Within LDA, BaSbO3 (space group P-1) (remark: doubtful) is found to have a hole mass (harmonic mean over directions) of 0.643 m_e.